DFT results

ωB97X-D3(BJ) predicts that the exchange reaction WH₃(O)Cl(g) + BH₃(g) → WH₄(O)(g) + BH₂Cl(g) has a d(W–H) of the new bond in the first product of 1.78 angstrom, a MBO of the newly formed W–H bond in product 1 of 0.95 and a Hirshfeld charge of W in the first product of 0.59 e.